Calculated properties

tetragonal TiRh6Ga (P4/mmm) by r²SCAN → worst-axis resistivity scaling figure of merit ρ0 × λ 11.0 ×10⁻¹⁶ Ω m²
Y5Ru2Te2 (Cmce) by r²SCAN+rVV10 → worst-axis resistivity scaling figure of merit ρ0 × λ 195 ×10⁻¹⁶ Ω m²